Calculations on a film with its surfaces parallel to the (110) planes of CuIrTi₄ (thickness ≈ 8 Å, Au substituted for the outermost Cu) with BEEF-vdW (remark: doubtful) yield a work function Φ of 4.31 eV.
With r²SCAN, we obtain for the Mg(Al) defect in AlNb₄C₃ MAX phase (Mg doping level: 16.7%) an average DOS within approximately ±0.4 eV of the Fermi level of 0.276 states/eV per atom.
Calculations on the (001) surface plane of NiYLa₂ (Pnma) (9.4 Å thick film) with HSE06 (remark: doubtful: it includes the strain energy of another functional's geometry) yield a surface formation energy of 0.91 J/m^2.
With r²SCAN, we obtain for the (101) surface plane of AlFe₂Ti₃ (P4/mmm) (11.1 Å thick film) an average DOS within approximately ±0.2 eV of the Fermi level of 0.493 states/eV per atom.